DFT results

one titanium atom on an unsupported 1T-PtSe₂ monolayer with two selenium vacancies, one on each side, at the closest possible distance by r2SCAN+rVV10 (remark: this method missed its lab check; may not be converged) -> energy relative to the free atom (at the transition state for passing through) -6.03 eV, energy relative to bulk Ti (at the transition state for passing through) -1.16 eV
pair of neutral P and Ir atoms in vacuum, lowest-lying state found, measured from the free-atom dissociation limit by scalar-relativistic CCSD(T) (remark: not checked against measurements) -> interaction energy (0.5 Å apart) 1624.4 eV, interaction energy (0.6 Å apart) 897.4 eV, interaction energy (0.7 Å apart) 530.7 eV, interaction energy (0.8 Å apart) 324.3 eV
low-density amorphous form of SiO₂, one H2O molecule, single-cell bottleneck, center-to-nearest-atom distance 3.02 Å in the pristine glass, closest approach 2.19 Å between H and O by r2SCAN+rVV10 (remark: not checked against measurements; the glass is a bond-switching model; what the saddle joins is unconfirmed; a lower path may be missing; the top is approximate, as no saddle converged) -> barrier to permeation (highest point of the easiest path through the glass, relative to the free gas) -0.27 eV, barrier to diffusion (highest point of the easiest path through the glass, relative to the lowest site) 0.21 eV, zero-point correction to the barrier to permeation 0.06 eV
AlN in the NaCl (B1) structure containing 4.17% zinc and 4.17% silicon on the metal sites, zero pressure, one Al₄₄Zn₂Si₂N₄₈ SQS by DFT (PBEsol) (remark: the same calculation in r2SCAN+rVV10 missed its lab check) -> energy relative to the wurtzite phase 267.1 meV per formula unit
the gas-phase dissociation SiH(OEt)2 → SiH(OEt) + OEt by ωB97M-V//ωB97X-D3(BJ) (remark: not checked against measurements; a structure keeps a stray imaginary mode) -> bond dissociation energy at 0 K 3.11 eV
complexation reaction [Ga(H₂O)₆]³⁺ + C₃H₂O₄²⁻ = [Ga(C₃H₂O₄)(H₂O)₄]⁺ + 2 H₂O in water, ligand, in any protonation state: malonate by ωB97M-V/SMD//B3LYP-D4 with 12 explicit outer waters plus a DLPNO-CCSD(T) correction found without them (remark: the same calculation in ωB97M-V/SMD missed its lab check; the method's mean absolute error on like measurements is 2.3 log units) -> log10 of the binding constant at 25 °C 13.9
amorphous In-Ga-Zn-O (In:Ga:Zn = 1:2:1), H atom (neighbours Ga at 1.60 Å (which has 3 O), Ga at 2.20 Å (3 O), In at 2.23 Å (4 O); nearest O at 2.65 and 2.69 Å) at an O vacancy holding one H (charge 0; as H on metal; the missing O was bonded to 1 In, 2 Ga and 1 Zn; nearest metals Ga at 1.7 Å, In at 1.8 Å, Ga at 2.1 Å, Zn at 2.6 Å and Zn at 3.6 Å) by HSE06 on r2SCAN geometries (remark: not checked against measurements; a learned potential made the glass; this form is never the stable one in HSE06) -> isotropic ¹H hyperfine coupling 114 MHz, principal ¹H hyperfine value (smallest in size) 105 MHz, principal ¹H hyperfine value (middle in size) 107 MHz, principal ¹H hyperfine value (largest in size) 130 MHz
gas-phase reaction ZrCl3(OEt) → ZrHCl3 + MeCHO by CCSD(T)//PBE0-D3(BJ) (remark: not checked against measurements; the saddle lies below the separated products) -> activation enthalpy at 298 K (one step) 216.9 kJ/mol
layer of I adatoms on the (0001) surface of Ti₅Si₃ with mixed Si-Ti termination, 1.44 nm² of surface per periodic cell by optB88-vdW//rev-vdW-DF2 (remark: not checked against measurements; the program warned about an electronic state) -> mean formation energy per adsorbate (0.7 per nm², against I2(g)) -2.93 eV, mean formation energy per adsorbate (1.4 per nm², against I2(g)) -2.94 eV
O vacancy holding one H in amorphous Ga-Zn oxide (Ga:Zn = 1:1), site-averaged, N = 4, first shell 2 Ga + 2 Zn, E_C − E_F = 0, w.r.t. ½O₂ and ½H₂ by HSE06 hybrid DFT (remark: a learned potential made the glass; not checked against measurements; some of its traps are shallow in r2SCAN, and may ionise in a larger cell) -> formation energy (charge -1) 4.43 eV
aqueous conversion of [RuF(OH)2(H2O)3]⁺ (octahedral, triplet) to [RuF(OH)2(H2O)3]⁺ (octahedral, singlet) by ωB97M-V/SMD//B3LYP-D4 with 12 explicit outer waters and a learned potential's vibrations (remark: not checked against measurements; unsure by about 10 kJ/mol) -> standard Gibbs energy change at 25 °C 23.0 kJ/mol
(011̄2) surface of InF₃, reaction InCl2* + F* → In vacancy + InFCl2(g) at a top In atom (originally bonded to 6 F), simulation cell with a 1.17 nm² cross-section parallel to the surface by HSE06-D3(BJ)//r2SCAN+rVV10 (remark: not checked against measurements; a state may be metastable) -> desorption energy of the etch product 3.97 eV
NbAs [I41md], free-standing 1.18 nm thick (001) film, 8 atomic layers, unlike faces with the top one Nb-terminated, 300 K, current along the less conductive in-plane <100> axis by r2SCAN meta-GGA (remark: not checked against measurements; magnetic here, unlike the bulk, perhaps spuriously) -> ballistic conductance per width (Fermi level shifted by -0.2 eV) 4.78 G₀/nm, ballistic conductance per width (Fermi level shifted by -0.1 eV) 4.29 G₀/nm, ballistic conductance per width (Fermi level shifted by +0.1 eV) 3.50 G₀/nm, ballistic conductance per width (Fermi level shifted by +0.2 eV) 3.62 G₀/nm
amorphous In-Ga-Zn oxide (In:Ga:Zn = 1:1:2), In atom (neighbours O at 2.06, 2.22, 2.26, 2.33, 2.52 and 2.55 Å; nearest metal Zn at 2.77 Å; 2.78 Å from the defect) with the most spin in its sphere at an O vacancy (charge +1; the missing O was bonded to 2 In and 2 Zn; nearest metals Zn at 1.7 Å, In at 2.3 Å, In at 2.8 Å, Zn at 3.1 Å and Ga at 3.1 Å) by r2SCAN meta-GGA (remark: not checked against measurements; a learned potential made the glass; it may ionize in a larger cell; this method's Ga and In couplings were 30 to 70% too small in two measured radicals; the isotropic part lacks core polarization; this form is never the stable one in HSE06) -> isotropic ¹¹⁵In hyperfine coupling 2473 MHz, principal ¹¹⁵In hyperfine value (smallest in size) 2427 MHz, principal ¹¹⁵In hyperfine value (middle in size) 2431 MHz, principal ¹¹⁵In hyperfine value (largest in size) 2559 MHz
atomic Si adsorbed on the Pd/Si-terminated (101̄0) facet of Pd₂Si (structure type Fe₂P), most stable bulk-truncated termination by PBEsol + transition-state theory with r2SCAN vibrations (remark: the same calculation in r2SCAN missed its lab check on pure metals' adatoms; the vibrations may not be converged with the k-points; the crystal distorts easily, so it may depend on the cell; may be far off, as the crystal is nearly unstable) -> log10 of the defect's own diffusion coefficient in cm²/s at 300 °C (across [001]) -8.8, log10 of the surface mass-transport diffusivity δD in cm³/s at 100 °C (across [001], stoichiometric crystal) -32.6, log10 of the surface mass-transport diffusivity δD in cm³/s at 300 °C (across [001], stoichiometric crystal) -24.6, log10 of the surface mass-transport diffusivity δD in cm³/s at 400 °C (across [001], stoichiometric crystal) -22.4
the aqueous cleavage of the Ge-Ge bond of GeH2(GeH3)-GeH3 (a cluster model of germanium) by HF with HCl, 3 further explicit waters, etchant at 1 mol/L, its parts already together, direct path with no adduct by ωB97M-V/SMD//B3LYP-D4 (remark: this method missed its lab check) -> Gibbs energy of the reactant complex relative to the separated reactants (25 °C) 30.2 kJ/mol, Gibbs energy of the transition state relative to the separated reactants (Ge-F forms, Ge-Ge breaks and 2 H transfers, 25 °C) 162.7 kJ/mol, Gibbs energy of the product complex relative to the separated reactants (25 °C) 27.0 kJ/mol